Task: estimate the transition-state theory on r2SCAN+rVV10 result for the etch step CH3F(g) → CH3 (on 3 Ni) + F (on 3 Ni) (CH3F breaking its C-F bond) on bare Ni(111) (0.83 nm² cell) (remark: not checked against measurements).
Answer: base-10 logarithm of the forward rate per unoccupied site in s⁻¹, from the gas at 1 Torr, 25 °C -9.5, base-10 logarithm of the forward rate per unoccupied site in s⁻¹, from the gas at 1 Torr, 250 °C -3.8, base-10 logarithm of the forward rate per unoccupied site in s⁻¹, from the gas at 1 Torr, 600 °C -0.4, log10 of the rate constant (s⁻¹) from the adsorbed state at 25 °C -4.5, log10 of the rate constant (s⁻¹) from the adsorbed state at 250 °C 3.3 and log10 of the rate constant (s⁻¹) from the adsorbed state at 600 °C 7.5

Q: What does transition-state theory on HSE06-D3(BJ)//r2SCAN+rVV10 give for the reaction Y-O-H* + ZnEt2 → Y-O-ZnEt* + C2H6 (next cycle's ligand exchange; following O-H* + YCp3 → O-Y(C5H5)2* + CpH and then O-Y(C5H5)2* + H2O → O-Y(C5H5)(OH)* + CpH and then O-Y(C5H5)(OH)* + H2O → O-Y(OH)2* + CpH; the grafted Y is bonded to three O and one OH of the surface) on α-cristobalite SiO₂(101) with a single-silanol density of 4.9 nm⁻² (simulation box cross-sectional area: 1.63 nm2) (remark: r2SCAN+rVV10 missed its lab check on barriers; a surface group had already gained or lost an atom, unlike in the equation; the reference surface relaxed to a lower form; the starting fragment isn't quite the equation's)?
A: The log10 of the gas-surface reaction rate per available site (s⁻¹) at a reactant partial pressure of 1 Torr and 100 °C is -3.8, the log10 of the gas-surface reaction rate per available site (s⁻¹) at a reactant partial pressure of 1 Torr and 200 °C is -2.9, the log10 of the gas-surface reaction rate per available site (s⁻¹) at a reactant partial pressure of 1 Torr and 300 °C is -2.3, the log10 of the gas-surface reaction rate per available site (s⁻¹) at a reactant partial pressure of 1 Torr and 400 °C is -1.9, the log10 of the rate constant (s⁻¹) for reaction from the adsorbed state at 100 °C is -3.3 and the log10 of the rate constant (s⁻¹) for reaction from the adsorbed state at 200 °C is 0.3.

Q: What does transition-state theory on ωB97M-V//r2SCAN+rVV10 give for the reaction AsH3(g) + Cl* → AsH2* + HCl(g) (exchange with a surface group; the two bonds swap partners) at a surface Ge atom on Cl/Ge(110) (slab model with a 1.36 nm² lateral cell) (remark: not checked against measurements; includes the strain of a crowded layer)?
A: The log10 of the rate in s⁻¹ per unoccupied site for gas-phase reactant at 1 Torr crossing the barrier at 300 °C is -16.7, the log10 of the rate in s⁻¹ per unoccupied site for gas-phase reactant at 1 Torr crossing the barrier at 400 °C is -13.9, the log10 of the rate in s⁻¹ per unoccupied site for gas-phase reactant at 1 Torr crossing the barrier at 500 °C is -11.9, the log10 of the rate constant in s⁻¹ from the adsorbed state at 300 °C is -9.2 and the log10 of the rate constant in s⁻¹ from the adsorbed state at 400 °C is -6.2.

Task: estimate the transition-state theory on HSE06-D3(BJ)//r2SCAN+rVV10 result for the reaction N-H* + Si2Cl6 → N-Si(SiCl3)Cl2* + HCl (first ligand exchange; SiCl3 = trichlorosilyl) on Si(100)-(2×1):NH₂,H (1 NH₂ + 1 H per dimer, all NH₂ on one side of the row) (simulation box cross-sectional area: 1.18 nm2) (remark: r2SCAN+rVV10 missed its lab check on barriers).
Answer: log10 of the gas-surface reaction rate per available site (s⁻¹) at a reactant partial pressure of 1 Torr and 200 °C 3.4, log10 of the gas-surface reaction rate per available site (s⁻¹) at a reactant partial pressure of 1 Torr and 300 °C 2.6 and log10 of the gas-surface reaction rate per available site (s⁻¹) at a reactant partial pressure of 1 Torr and 400 °C 2.1

Task: estimate the transition-state theory on RPBE//r2SCAN+rVV10 result for the etch step F2(g) → F (on 1 O) + F (on 1 W) (F2 breaking its F-F bond) on clean (001)-oriented slab of monoclinic WO₃ (periodic surface cell, 1.08 nm² in area) (remark: not checked against measurements; a lower path may exist).
Answer: base-10 logarithm of the forward rate per unoccupied site in s⁻¹, from the gas at 1 Torr, 25 °C -6.0, base-10 logarithm of the forward rate per unoccupied site in s⁻¹, from the gas at 1 Torr, 250 °C -2.6 and base-10 logarithm of the forward rate per unoccupied site in s⁻¹, from the gas at 1 Torr, 600 °C -0.7

Task: estimate the transition-state theory on HSE06-D3(BJ)//r2SCAN+rVV10 result for the etch step (*N)2SiF2 + H(g) → (*N)SiF2• + *NH (H• breaking the Si-N back bond, from the N side; once the site has reacted with 1 HF) on amorphous Si₃N₄ with surface concentrations [F] = 4.3 nm⁻² and [NH] = 4.3 nm⁻² (initial bond lengths of one Si at the site: Si–F 1.58, 1.58 Å and Si–N 1.72, 1.74 Å, 1.74 Å bond cleaved, 1.16 nm² cell) (remark: this method missed its lab check on barriers; a lower path may exist; its edge-sharing tetrahedra may be unusually reactive; one patch of a glass that a learned potential made; one site of one small amorphous model; semilocal DFT tends to lower or remove radicals' barriers; the surface is metastable, as it has a lower form).
Answer: log10 of the forward rate per vacant site (s⁻¹) from the gas at a reactant partial pressure of 1 Torr and 25 °C -18.5, log10 of the forward rate per vacant site (s⁻¹) from the gas at a reactant partial pressure of 1 Torr and 250 °C -8.4 and log10 of the forward rate per vacant site (s⁻¹) from the gas at a reactant partial pressure of 1 Torr and 600 °C -3.0

Task: estimate the transition-state theory on RPBE//r2SCAN+rVV10 result for the etch step (*Si)2(*SiCl)GeCl + HCl(g) → (*Si)(*SiCl)GeCl2 + *SiH (HCl breaking the Ge-Si back bond) on (2×1) Si₀.₅Ge₀.₅(100) with one chlorine atom chemisorbed on each atom of the surface dimers (site: Ge, initial bonds: Cl 2.16 Å, Si 2.40 Å, Si 2.41 Å, Si 2.46 Å, bond broken: 2.41 Å, cell area: 1.22 nm²) (remark: r2SCAN+rVV10 missed its lab check on barriers; a lower path may exist; one random arrangement of the alloy).
Answer: log10 of the forward rate per vacant site (s⁻¹) from the gas at a reactant partial pressure of 1 Torr and 25 °C -37.1, log10 of the forward rate per vacant site (s⁻¹) from the gas at a reactant partial pressure of 1 Torr and 250 °C -19.9 and log10 of the forward rate per vacant site (s⁻¹) from the gas at a reactant partial pressure of 1 Torr and 600 °C -10.6

Task: estimate the transition-state theory on HSE06-D3(BJ)//r2SCAN+rVV10 result for the etch step (*N)(*O)2Si(NH2) + HF(g) → (*N)(*O)SiF(NH2) + *OH (HF breaking the Si-O back bond, with a neighbouring group of the surface as the proton's relay) on a-Si₂N₂O (1.7 NH₂ nm⁻², 3.4 OH nm⁻², 3.4 NH nm⁻²) (at the Si atom initially bonded to two O (1.63, 1.64 Å) and two N (1.71, 1.72 Å), 1.63 Å bond cleaved, 1.18 nm² surface cell) (remark: r2SCAN+rVV10 missed its lab check on barriers; its edge-sharing tetrahedra may be unusually reactive; one patch of a glass that a learned potential made; one site of one small amorphous model; the surface is metastable, as it has a lower form).
Answer: log10 of the forward rate per vacant site (s⁻¹) from the gas at a reactant partial pressure of 1 Torr and 250 °C -7.9, log10 of the forward rate per vacant site (s⁻¹) from the gas at a reactant partial pressure of 1 Torr and 600 °C -3.9, log10 of the rate constant in s⁻¹ for reaction from the adsorbed state at 25 °C -19.4, log10 of the rate constant in s⁻¹ for reaction from the adsorbed state at 250 °C -5.4 and log10 of the rate constant in s⁻¹ for reaction from the adsorbed state at 600 °C 2.1

Q: What does transition-state theory on RPBE//r2SCAN+rVV10 give for the etch step CF3I(g) → CF3 (on 1 O) + I (on 2 Ga), with the surface's Ga-O formed, and Ga-O and Ga-O parted (CF3I breaking its C-I bond) on β-Ga₂O₃(010) (clean surface) (simulation box with 1.37 nm² in-plane area) (remark: not checked against measurements; the surface is metastable, as it has a lower form)?
A: The log10 of the forward rate per vacant site (s⁻¹) from the gas at a reactant partial pressure of 1 Torr and 250 °C is -14.5, the log10 of the forward rate per vacant site (s⁻¹) from the gas at a reactant partial pressure of 1 Torr and 600 °C is -8.0, the log10 of the rate constant in s⁻¹ for reaction from the adsorbed state at 25 °C is -16.4 and the log10 of the rate constant in s⁻¹ for reaction from the adsorbed state at 250 °C is -4.0.

Task: estimate the transition-state theory on RPBE//r2SCAN+rVV10 result for the ligand transfer Cl* + CF3COOH → CF3COO* + HCl, which hands CF3COO to a top Mg atom (originally bonded to 5 Cl) on MgCl₂ (10-14) surface (periodic surface cell, 1.56 nm² in area) (remark: r2SCAN+rVV10 missed its lab check on barriers; a lower path may exist).
Answer: base-10 logarithm of the forward rate per unoccupied site in s⁻¹, from the gas at 1 Torr, 150 °C -4.2, base-10 logarithm of the forward rate per unoccupied site in s⁻¹, from the gas at 1 Torr, 250 °C -3.5, base-10 logarithm of the forward rate per unoccupied site in s⁻¹, from the gas at 1 Torr, 350 °C -2.9, log10 of the rate constant (s⁻¹) from the adsorbed state at 150 °C 4.0, log10 of the rate constant (s⁻¹) from the adsorbed state at 250 °C 5.6 and log10 of the rate constant (s⁻¹) from the adsorbed state at 350 °C 6.7

Q: What does transition-state theory on r2SCAN+rVV10 give for the etch step (*C)3Si• + HF(g) → (*C)3SiF + H(g) (the dangling bond taking F from HF) on H-terminated 4H-SiC(0001) (one H per surface Si atom) (simulation box with 0.98 nm² in-plane area) (remark: this method missed its lab check on barriers; a lower path may exist; on the hexagonally stacked one of this polytype's two terraces; semilocal DFT tends to lower or remove radicals' barriers)?
A: The log10 of the forward rate per vacant site (s⁻¹) from the gas at a reactant partial pressure of 1 Torr and 25 °C is -6.4, the log10 of the forward rate per vacant site (s⁻¹) from the gas at a reactant partial pressure of 1 Torr and 250 °C is -2.2, the log10 of the forward rate per vacant site (s⁻¹) from the gas at a reactant partial pressure of 1 Torr and 600 °C is 0.3, the log10 of the rate constant in s⁻¹ for reaction from the adsorbed state at 25 °C is -1.0 and the log10 of the rate constant in s⁻¹ for reaction from the adsorbed state at 250 °C is 4.5.

Q: What does transition-state theory on HSE06-D3(BJ)//r2SCAN+rVV10 give for the etch step NF3(g) → F (on 2 Zr) + NF2 (near the surface, with no covalent bond to it) (NF3 breaking its N-F bond) on clean (001)-oriented slab of monoclinic ZrO₂ (periodic surface cell, 1.07 nm² in area) (remark: not checked against measurements; the surface is metastable, as it has a lower form)?
A: The base-10 logarithm of the forward rate per unoccupied site in s⁻¹, from the gas at 1 Torr, 25 °C is -3.4, the base-10 logarithm of the forward rate per unoccupied site in s⁻¹, from the gas at 1 Torr, 250 °C is -1.0, the base-10 logarithm of the forward rate per unoccupied site in s⁻¹, from the gas at 1 Torr, 600 °C is 0.4, the log10 of the rate constant (s⁻¹) from the adsorbed state at 25 °C is 4.5 and the log10 of the rate constant (s⁻¹) from the adsorbed state at 250 °C is 8.0.

Q: What does transition-state theory on HSE06-D3(BJ)//r2SCAN+rVV10 give for the reaction O-AlMe2* + H2O → O-AlMe(OH)* + CH4 (co-reactant's ligand exchange; following O-H* + AlMe3 → O-AlMe2* + CH4; the grafted Al is bonded to two O and one OH of the surface) on hydroxylated monoclinic HfO₂(001) surface bearing 7.6 bridging OH per nm² (simulation box cross-sectional area: 1.06 nm2) (remark: r2SCAN+rVV10 missed its lab check on barriers; the barrier may be largely the molecule's release from another site)?
A: The log10 of the gas-surface reaction rate per available site (s⁻¹) at a reactant partial pressure of 1 Torr and 200 °C is 0.0, the log10 of the gas-surface reaction rate per available site (s⁻¹) at a reactant partial pressure of 1 Torr and 300 °C is 0.3, the log10 of the gas-surface reaction rate per available site (s⁻¹) at a reactant partial pressure of 1 Torr and 400 °C is 0.5, the log10 of the rate constant (s⁻¹) for reaction from the adsorbed state at 100 °C is -1.2, the log10 of the rate constant (s⁻¹) for reaction from the adsorbed state at 200 °C is 1.8 and the log10 of the rate constant (s⁻¹) for reaction from the adsorbed state at 300 °C is 3.7.

Q: What does transition-state theory on rev-vdW-DF2//r2SCAN+rVV10 give for the reaction H2O(g) → OH* + H* (dissociative adsorption; OH goes to the Ga atom and H to the Sb atom) at two bonded surface atoms (bare Ga and bare Sb) on GaSb(110) clean surface (slab model with a 1.58 nm² lateral cell) (remark: r2SCAN+rVV10 missed its lab check on barriers)?
A: The log10 of the rate in s⁻¹ per unoccupied site for gas-phase reactant at 1 Torr crossing the barrier at 400 °C is -2.2, the log10 of the rate in s⁻¹ per unoccupied site for gas-phase reactant at 1 Torr crossing the barrier at 550 °C is -1.3, the log10 of the rate in s⁻¹ per unoccupied site for gas-phase reactant at 1 Torr crossing the barrier at 700 °C is -0.6, the log10 of the rate constant in s⁻¹ from the adsorbed state at 400 °C is 3.6, the log10 of the rate constant in s⁻¹ from the adsorbed state at 550 °C is 5.3 and the log10 of the rate constant in s⁻¹ from the adsorbed state at 700 °C is 6.5.